Computed values

With r²SCAN, we obtain for the 193Ir Mössbauer spectrum of KIrCl2F4 (P4_2/mcm) a quadrupole splitting ΔEQ of Ir of 6.14 mm/s, a main component Vzz of the EFG tensor at Ir of 39.8 ×10²¹ V/m² and an asymmetry parameter of the electric field gradient at Ir of 0.03. Calculations on the 197Au Mössbauer spectrum of Au2GaBi (C2/m) with r²SCAN yield a quadrupole splitting ΔEQ of Au of 0.64 mm/s, a main component Vzz of the EFG tensor at Au of 5.97 ×10²¹ V/m² and an asymmetry parameter of the electric field gradient at Au of 0.24. Calculations on the 197Au Mössbauer spectrum of Na4Au2BiSb (Amm2) with r²SCAN+rVV10 yield a quadrupole splitting ΔEQ of Au of -4.23 mm/s, a main component Vzz of the EFG tensor at Au of -37.6 ×10²¹ V/m² and an asymmetry parameter of the electric field gradient at Au of 0.61. With r²SCAN+rVV10, we obtain for the 197Au Mössbauer spectrum of AgAuTeSe3 (P21/m) a quadrupole splitting ΔEQ of Au of 2.29 mm/s, a main component Vzz of the EFG tensor at Au of 21.6 ×10²¹ V/m² and an asymmetry parameter of the electric field gradient at Au of 0.04. With r²SCAN, we obtain for the 193Ir Mössbauer spectrum of Sc3IrCu2Al3 (P-62m) a quadrupole splitting ΔEQ of Ir of -2.74 mm/s, a main component Vzz of the EFG tensor at Ir of -17.8 ×10²¹ V/m² and an asymmetry parameter of the electric field gradient at Ir of 0.00. Calculations on the 197Au Mössbauer spectrum of Pd6AuZn (P4/mmm) with r²SCAN yield a quadrupole splitting ΔEQ of Au of 0.07 mm/s, a main component Vzz of the EFG tensor at Au of 0.68 ×10²¹ V/m² and an asymmetry parameter of the electric field gradient at Au of 0.00. With r²SCAN, we obtain for the 193Ir Mössbauer spectrum of La7IrPt4 (Cm) a quadrupole splitting ΔEQ of Ir of -0.35 mm/s, a main component Vzz of the EFG tensor at Ir of -2.19 ×10²¹ V/m² and an asymmetry parameter of the electric field gradient at Ir of 0.39. With r²SCAN, we obtain for the 197Au Mössbauer spectrum of Cs2AuIF8 (Immm) a quadrupole splitting ΔEQ of Au of -1.86 mm/s, a main component Vzz of the EFG tensor at Au of -17.4 ×10²¹ V/m² and an asymmetry parameter of the electric field gradient at Au of 0.25. Calculations on the 197Au Mössbauer spectrum of Y4AuSe3 (Cmmm) with r²SCAN yield a quadrupole splitting ΔEQ of Au of 3.09 mm/s, a main component Vzz of the EFG tensor at Au of 28.3 ×10²¹ V/m² and an asymmetry parameter of the electric field gradient at Au of 0.42. With r²SCAN, we obtain for the 193Ir Mössbauer spectrum of RuIrSi2 (Cm) a quadrupole splitting ΔEQ of Ir of 3.17 mm/s, a main component Vzz of the EFG tensor at Ir of 18.0 ×10²¹ V/m² and an asymmetry parameter of the electric field gradient at Ir of 0.97. With r²SCAN, we obtain for the 197Au Mössbauer spectrum of LaNi2Au3 (P6/mmm) a quadrupole splitting ΔEQ of Au of -2.62 mm/s, a main component Vzz of the EFG tensor at Au of -21.5 ×10²¹ V/m² and an asymmetry parameter of the electric field gradient at Au of 0.97. Calculations on the 197Au Mössbauer spectrum of CaPd4AuSn2 (R-3m) with r²SCAN yield a quadrupole splitting ΔEQ of Au of -0.43 mm/s, a main component Vzz of the EFG tensor at Au of -4.06 ×10²¹ V/m² and an asymmetry parameter of the electric field gradient at Au of 0.00. Calculations on the 197Au Mössbauer spectrum of Ni2Pt8Au (C2/m) with r²SCAN yield a quadrupole splitting ΔEQ of Au of 0.34 mm/s, a main component Vzz of the EFG tensor at Au of 2.97 ×10²¹ V/m² and an asymmetry parameter of the electric field gradient at Au of 0.64. Calculations on the 193Ir Mössbauer spectrum of Nb4Rh3Ir (Pmmm) with r²SCAN yield a quadrupole splitting ΔEQ of Ir of -0.64 mm/s, a main component Vzz of the EFG tensor at Ir of -4.08 ×10²¹ V/m² and an asymmetry parameter of the electric field gradient at Ir of 0.35. Calculations on the 193Ir Mössbauer spectrum of Y2Ni2Ir2P3 (I-4m2) with r²SCAN yield a quadrupole splitting ΔEQ of Ir of 0.31 mm/s, a main component Vzz of the EFG tensor at Ir of 1.98 ×10²¹ V/m² and an asymmetry parameter of the electric field gradient at Ir of 0.26. With r²SCAN, we obtain for the 197Au Mössbauer spectrum of Nb12AuSn3 (Pmmm) a quadrupole splitting ΔEQ of Au of 0.54 mm/s, a main component Vzz of the EFG tensor at Au of 5.09 ×10²¹ V/m² and an asymmetry parameter of the electric field gradient at Au of 0.14. Calculations on the 197Au Mössbauer spectrum of Mg4AuGa3 (P4/mmm) with r²SCAN yield a quadrupole splitting ΔEQ of Au of 0.29 mm/s, a main component Vzz of the EFG tensor at Au of 2.69 ×10²¹ V/m² and an asymmetry parameter of the electric field gradient at Au of 0.00. With r²SCAN, we obtain for the 193Ir Mössbauer spectrum of La2IrPtZn4 (Amm2) a quadrupole splitting ΔEQ of Ir of 5.83 mm/s, a main component Vzz of the EFG tensor at Ir of 34.9 ×10²¹ V/m² and an asymmetry parameter of the electric field gradient at Ir of 0.73. Calculations on the 193Ir Mössbauer spectrum of SnIrS (P2_1/c) with r²SCAN yield a quadrupole splitting ΔEQ of Ir of 2.79 mm/s, a main component Vzz of the EFG tensor at Ir of 17.7 ×10²¹ V/m² and an asymmetry parameter of the electric field gradient at Ir of 0.35. With r²SCAN, we obtain for the 193Ir Mössbauer spectrum of V2Ni6Ir (C2/m) a quadrupole splitting ΔEQ of Ir of -3.31 mm/s, a main component Vzz of the EFG tensor at Ir of -21.3 ×10²¹ V/m² and an asymmetry parameter of the electric field gradient at Ir of 0.22. Calculations on the 193Ir Mössbauer spectrum of LaIrPdSn2 (P2_1/m) with r²SCAN yield a quadrupole splitting ΔEQ of Ir of 0.10 mm/s, a main component Vzz of the EFG tensor at Ir of 0.66 ×10²¹ V/m² and an asymmetry parameter of the electric field gradient at Ir of 0.21. With r²SCAN+rVV10, we obtain for the 197Au Mössbauer spectrum of BiAuS2 (R-3m) a quadrupole splitting ΔEQ of Au of -5.12 mm/s, a main component Vzz of the EFG tensor at Au of -48.3 ×10²¹ V/m² and an asymmetry parameter of the electric field gradient at Au of 0.00. With r²SCAN, we obtain for the 193Ir Mössbauer spectrum of Ti2Fe2RhIrAl2 (P-4m2) a quadrupole splitting ΔEQ of Ir of -0.12 mm/s, a main component Vzz of the EFG tensor at Ir of -0.80 ×10²¹ V/m² and an asymmetry parameter of the electric field gradient at Ir of 0.00. Calculations on the 197Au Mössbauer spectrum of Ni2Pt3Au (P4/mmm) with r²SCAN yield a quadrupole splitting ΔEQ of Au of 0.05 mm/s, a main component Vzz of the EFG tensor at Au of 0.45 ×10²¹ V/m² and an asymmetry parameter of the electric field gradient at Au of 0.00. With r²SCAN+rVV10, we obtain for the 193Ir Mössbauer spectrum of IrTe2S6 (C2/m) a quadrupole splitting ΔEQ of Ir of 0.95 mm/s, a main component Vzz of the EFG tensor at Ir of 5.46 ×10²¹ V/m² and an asymmetry parameter of the electric field gradient at Ir of 0.91. With r²SCAN, we obtain for the 197Au Mössbauer spectrum of LaAuH (P4/nmm) a quadrupole splitting ΔEQ of Au of -0.51 mm/s, a main component Vzz of the EFG tensor at Au of -4.79 ×10²¹ V/m² and an asymmetry parameter of the electric field gradient at Au of 0.00. Calculations on the 197Au Mössbauer spectrum of CaAuZn11 (C2/m) with r²SCAN yield a quadrupole splitting ΔEQ of Au of -0.31 mm/s, a main component Vzz of the EFG tensor at Au of -2.90 ×10²¹ V/m² and an asymmetry parameter of the electric field gradient at Au of 0.35. With r²SCAN, we obtain for the 193Ir Mössbauer spectrum of La5Ir2Sb (I4/mcm) a quadrupole splitting ΔEQ of Ir of 0.91 mm/s, a main component Vzz of the EFG tensor at Ir of 5.15 ×10²¹ V/m² and an asymmetry parameter of the electric field gradient at Ir of 0.97. With r²SCAN, we obtain for the 197Au Mössbauer spectrum of CuAg2Au (P4/nmm) a quadrupole splitting ΔEQ of Au of 0.11 mm/s. With r²SCAN, we obtain for the 197Au Mössbauer spectrum of NaAuP (C2/m) a quadrupole splitting ΔEQ of Au of -6.12 mm/s, a main component Vzz of the EFG tensor at Au of -52.7 ×10²¹ V/m² and an asymmetry parameter of the electric field gradient at Au of 0.77. With r²SCAN, we obtain for the 193Ir Mössbauer spectrum of Sr2RhIrN2 (Pmmm) a quadrupole splitting ΔEQ of Ir of -8.97 mm/s, a main component Vzz of the EFG tensor at Ir of -58.1 ×10²¹ V/m² and an asymmetry parameter of the electric field gradient at Ir of 0.01. With r²SCAN, we obtain for the 197Au Mössbauer spectrum of Nb5Rh6Au (Immm) a quadrupole splitting ΔEQ of Au of 0.49 mm/s, a main component Vzz of the EFG tensor at Au of 4.51 ×10²¹ V/m² and an asymmetry parameter of the electric field gradient at Au of 0.32.